At the r2SCAN level, tetragonal YSc2Zn3 (P4/mmm, #123) shows a volume-normalized absorption cross section of a small nanosphere in water (400–700 nm) of 16 μm²/μm³ and a volume-normalized absorption cross section of a small nanosphere in water (700–1350 nm) of 6.8 μm²/μm³.
According to GW (G0W0@r²SCAN), orthorhombic Al2SnO5 (Cmcm, #63) has a calculated bandgap energy of 6.20 eV.
At the r2SCAN level, triclinic CaMg7Si8O24 (P1, #1) shows a convex hull distance ΔE_hull of 11 meV atom⁻¹, a cohesive energy of 6.08 eV per atom and a ρ of 3.19 g cm⁻³.
According to r²SCAN+rVV10, orthorhombic CoNbSe4 (Pmn21, #31) has a formation energy per atom of -0.68 eV per atom.
According to r2SCAN, cubic Mo3NiPtN (P213, #198) has an electric field gradient (EFG) Vzz at molybdenum nuclei of -6.16 ×10²¹ V/m², a η of the EFG at Mo of 0.99, a Mo NQCC (absolute value) of 3.27 MHz, a highest nuclear quadrupole resonance frequency of molybdenum of 0.867 MHz, an electric field gradient (EFG) Vzz at nickel nuclei of 1.04 ×10²¹ V/m² and a η of the EFG at Ni of 0.00.
At the HSE06 level, monoclinic Pu2F5 (C2/c, #15) shows a calculated bandgap energy of 1.52 eV.
At the r2SCAN level, monoclinic SrPt3Au9 (C2/m, #12) shows a volume-normalized absorption cross section of a small nanosphere in water (400–700 nm) of 18 μm²/μm³ and a volume-normalized absorption cross section of a small nanosphere in water (700–1350 nm) of 5.1 μm²/μm³.
According to r2SCAN, Ba5Ag4Zn (P4/mmm) has a plasma energy of 3.70 eV, an rms band velocity at the Fermi level of 4.42 ×10⁵ m/s, a product of resistivity and mean free path of 17.3 ×10⁻¹⁶ Ω m², a lowest plasma frequency ωp of 3.61 eV, a max. plasma freq. of 3.87 eV and a product of resistivity and electron mean free path along the most favourable axis of 16.2 ×10⁻¹⁶ Ω m².
According to r2SCAN, rhombohedral Sc8CSe4S3 (R-3m, #166) has a volume-normalized absorption cross section of a small nanosphere in water (400–700 nm) of 23 μm²/μm³ and a volume-normalized absorption cross section of a small nanosphere in water (700–1350 nm) of 12 μm²/μm³.
At the r2SCAN level, rhombohedral Ti3V3Ir2 (R32, #155) shows a V NQCC (absolute value) of 3.92 MHz and a highest nuclear quadrupole resonance frequency of vanadium of 0.840 MHz.
According to r²SCAN+rVV10, monoclinic Cs6AgAu2Br3 (C2/m, #12) has a convex hull distance ΔE_hull of 106 meV atom⁻¹, a cohesive energy of 2.69 eV per atom, a ρ of 4.50 g cm⁻³ and a SOC-corrected formation energy of -1.012 eV per atom.
According to r2SCAN, orthorhombic La4Ni3Pd (Pmm2, #25) has a dNN(Ni–Ni) of 2.73 angstrom, a nearest-neighbour bond length d(Ni–Pd) of 2.86 angstrom, a nearest-neighbour bond length d(La–Ni) of 2.90 angstrom and a nearest-neighbour bond length d(La–Pd) of 3.03 angstrom.
At the r2SCAN level, tetragonal Y2ScInC (P4/mmm, #123) shows a mean net atomic charge of Y from Bader analysis of 1.61 e, a mean net atomic charge of Sc from Bader analysis of 1.52 e, a mean net atomic charge of In from Bader analysis of -2.35 e and a mean net atomic charge of C from Bader analysis of -2.40 e.
At the r2SCAN level, tetragonal Ag4Cu3F10 (I4/mmm, #139) shows a formation energy per atom of -1.48 eV per atom.
According to r²SCAN+rVV10, tetragonal PbLa4Se3 (I4/mmm, #139) has a formation energy per atom of -1.92 eV per atom.
At the r²SCAN+rVV10 level, Cr2SeSCl2 (Pmm2) shows a hole mass along the b-axis of 0.34 m0, a mh* (∥ a) of 0.54 m0 and a hole effective mass along the c axis of 11 m0.